DFT results

PBEsol gives Nb2MnFeIr2Al2 [P-4m2] (biaxially strained by +0.75% in the (001) plane) an a-axis lattice constant of 4.312 Å, a cell length c of 6.022 Å, a ρ of 10.90 g/cc, a ⟨d_NN⟩ of 2.627 Å, a minimum first-shell coordination distance d_min of Fe of 2.625 Å and a longest Fe–X distance (X = first-shell neighbor) of 2.629 Å.

r2SCAN gives LiAgPb2S3 [Cm] (on the lattice of NaLiPb2S3) a v_t (polycrystal) of 1.570 km s⁻¹ and an elastic Debye temperature θ_D of 174.7 K.

PBEsol gives VCu8 [I4/mmm] (+1.5% strain applied along the [001] axis) (remark: not the ground state) a near-Fermi-level density of states (DOS, window half-width ≈ 0.2 eV) of 0.732 states/eV per atom, a spin polarization near the Fermi level of 34.69 %, a maximum local spin moment of 1.662 μB, an E_strain of 0.398 meV/atom and a uniaxial tensile stress (negative in compression) of 1.028 GPa.

r2SCAN-L predicts that YPt2Ge2 [I4/mmm] (remark: doubtful: it includes the strain energy of another functional's geometry) has an E_f of -0.76 eV/atom.

LAK predicts that CoPdNi2Si4 [Pm] (biaxially strained by -1.5% in the (001) plane) has a calculated E_gap of 0.00 eV.

PBEsol gives ordered PbCdS0.5Se1.5 [Cm] an E_f of -0.51 eV/atom.

r2SCAN gives Mn3Pt7 [C2/m] (-2% uniaxial strain along [010]) a near-Fermi-level density of states (DOS, window half-width ≈ 0.2 eV) of 0.706 states/eV per atom, a spin polarization near the Fermi level of 13.32 %, a maximum local spin moment of 4.087 μB, an E_strain of 2.829 meV/atom and a uniaxial tensile stress (negative in compression) of -2.784 GPa.

HSE06 predicts that Li2ZnGeS4 [Ama2] (remark: doubtful: it includes the strain energy of another functional's geometry) has an energy difference ΔE with respect to the I-4 ordered configuration of 15.62 meV/atom.

optPBE-vdW predicts that ordered In0.25Ga0.75Sb0.5As0.5 [R3m] (at 8 GPa) has an incompressibility of 82 GPa.

HSE06 gives Sc5Ag4Zn [P4/mmm] a calculated E_gap of 0.00 eV.

r2SCAN+rVV10 gives Mn6NiAl [Pm-3] an E_f of 0.05 eV/atom.

RPA@r2SCAN predicts that Mo4Ag [I4/m] has an E_f of 0.38 eV/atom.